Calculated properties

We ran r²SCAN on SrZrN2 [#166] and found that its formation energy is -1.56 eV/atom.

When the (100) face of YNiSi2 [#63] (nonmagnetic calculation) is calculated with r²SCAN, the surface energy is 1.66 J/m2.

When Fe7Ge3S13 [#9] is calculated with r²SCAN, the density is 3.30 g/cm³, the energy above competing phases is 144 meV/atom and the cohesive energy is 3.95 eV/atom.

When the (010) face of Mg6Be24Se25S5 [#6] is calculated with r²SCAN+rVV10, the surface energy is 0.66 J/m2.

We ran GGA-PBEsol on ThBeB3 [#127] and found that its calculated band gap is 0.00 eV.

We ran r²SCAN on Sn5GeSi2 [I-4] and found that its formation energy is 0.10 eV/atom.

When ZnGaO(PO4) [P21/c] is calculated with r²SCAN, the volume is 12.5 Å³/atom.

We ran HSE on Rb2GeSbS4I [#4] and found that its calculated least direct gap is 2.75 eV.

We ran HSE on Na2MgSc4Si8O24 [#12] and found that its calculated least direct gap is 6.58 eV.

We ran r²SCAN on the (01-12) face of Ba3Ir2O9 [#160] (remark: may be polar) and found that its surface energy is 0.67 J/m2.

When Fe6Co2Sn [#148] is calculated with r²SCAN, the formation energy is -0.01 eV/atom.

When Gd3GaO6 [Cmc21] is calculated with r²SCAN, the bulk modulus is 145 GPa.